Computed values

Q: What does transition-state theory on r2SCAN+rVV10 give for (cyclopentadienyl)tris(dimethylamido)hafnium adsorbed on a full inhibitor layer of 1,2,4-triazole (bound by triazole + NH2* → C2H2N3* + NH3; 3.4 per nm²) on amorphous Si3N4 with 4.3 NH2 and 4.3 NH per 100 Å² of surface (surface cell area 1.16 nm², p = 10 Pa) (remark: not checked against measurements; one patch of a glass that a learned potential made; the slab has a lower form; with estimated vibrations)?
A: The log10 θ_mol,eq (fractional, non-reactive) at 250 °C is -9.2.

Task: estimate the transition-state theory on optB88-vdW//r2SCAN+rVV10 result for tetrakis(tert-butoxo)hafnium adsorbed on bare Ru(0001) slab (surface cell area 1.57 nm², p = 10 Pa) (remark: not checked against measurements).
Answer: log10 θ_mol,eq (fractional, non-reactive) at 250 °C 0.0

Q: What does transition-state theory on rev-vdW-DF2//r2SCAN+rVV10 give for butylphosphonic acid adsorbed on amorphous Al2O3 surface bearing 7.2 OH groups per nm² (surface cell area 1.11 nm², p = 10 Pa) (remark: not checked against measurements; one patch of a glass that a learned potential made; the slab has a lower form)?
A: The log10 θ_mol,eq (fractional, non-reactive) at 250 °C is 0.0.

Task: estimate the transition-state theory on r2SCAN+rVV10 result for Mo(CO)6 adsorbed on a full inhibitor layer of aniline (bound by aniline → C6H6N* + ½ H2; 2.0 per nm²), less one molecule per cell, on bare W(110) (1.48 nm² cell, gas at 10 Pa) (remark: not checked against measurements; the adsorbed molecule has taken so much charge that it has all but reacted; with estimated vibrations).
Answer: log10 θ_mol,eq (fractional, non-reactive) at 250 °C 0.0

Q: What does transition-state theory on optB88-vdW//r2SCAN+rVV10 give for dimethylbis(methylcyclopentadienyl)hafnium adsorbed on a full inhibitor layer of (dimethylamino)trimethylsilane (bound by SiMe3(NMe2) + H* → SiC3H9* + C2H7N; 2.8 per nm²) on amorphous SiO2 with 4.1 OH per nm² (1.45 nm² cell, gas at 10 Pa) (remark: not checked against measurements; one patch of a glass that a learned potential made; the slab has a lower form; with estimated vibrations)?
A: The log10 θ_mol,eq (fractional, non-reactive) at 250 °C is -6.9.

Q: What does transition-state theory on rev-vdW-DF2//r2SCAN+rVV10 give for MoCl5 adsorbed on a full inhibitor layer of acetic acid (bound by AcOH + OH* → C2H3O2* + H2O; 4.1 per nm²), less one molecule per cell, on amorphous TiO2 surface bearing 4.1 OH groups per nm² (surface cell area 1.46 nm², p = 10 Pa) (remark: not checked against measurements; one patch of a glass that a learned potential made; with estimated vibrations)?
A: The log10 θ_mol,eq (fractional, non-reactive) at 400 °C is -7.4.

Task: estimate the transition-state theory on rev-vdW-DF2//r2SCAN+rVV10 result for dichlorobis(cyclopentadienyl)hafnium adsorbed on O-covered TiN(111) (1 ML O in the sites the next N layer would occupy), 1/3 of the O carrying H (surface cell area 0.93 nm², p = 10 Pa) (remark: not checked against measurements).
Answer: log10 θ_mol,eq (fractional, non-reactive) at 250 °C -5.9

Q: What does transition-state theory on r2SCAN+rVV10 give for MoO2Cl2 adsorbed on a full inhibitor layer of 1,2,4-triazole (bound by triazole → C2H3N3*; 2.6 per nm²), less one molecule per cell, on bare Mo(110) (1.54 nm² cell, gas at 10 Pa) (remark: not checked against measurements; with estimated vibrations)?
A: The log10 θ_mol,eq (fractional, non-reactive) at 400 °C is 0.0.

Task: estimate the transition-state theory on rev-vdW-DF2//r2SCAN+rVV10 result for NH3 adsorbed on a full inhibitor layer of acetylacetone (enol) (bound by Hacac → C5H7O2* + ½ H2; 2.7 per nm²) on bare Cu(111) slab (surface cell area 1.48 nm², p = 10 Pa) (remark: r2SCAN+rVV10 missed its lab check on layers' densities and losses; includes a rearrangement of the surface).
Answer: log10 θ_mol,eq (fractional, non-reactive) at 250 °C -7.9

Q: What does transition-state theory on rev-vdW-DF2//r2SCAN+rVV10 give for bis(ethylcyclopentadienyl)ruthenium adsorbed on a full inhibitor layer of ethanol (bound by EtOH → C2H5O* + ½ H2; 5.4 per nm²) on bare Co(0001) slab (surface cell area 1.47 nm², p = 10 Pa) (remark: not checked against measurements; with estimated vibrations)?
A: The log10 θ_mol,eq (fractional, non-reactive) at 250 °C is -9.9.

Task: estimate the transition-state theory on HSE06-D3(BJ)//r2SCAN+rVV10 result for tricarbonyl(2,3-dimethylbutadiene)ruthenium adsorbed on amorphous HfO2 with 6.7 OH per nm² (1.19 nm² cell, gas at 10 Pa) (remark: not checked against measurements; one patch of a glass that a learned potential made).
Answer: log10 θ_mol,eq (fractional, non-reactive) at 250 °C -2.7

Q: What does transition-state theory on r2SCAN+rVV10 give for HfCl4 adsorbed on native cobalt oxide, modelled as wurtzite CoO(0001) with 5.7 bridging OH/nm² (surface cell area 1.40 nm², p = 10 Pa) (remark: not checked against measurements; includes a rearrangement of the surface)?
A: The log10 θ_mol,eq (fractional, non-reactive) at 250 °C is 0.0.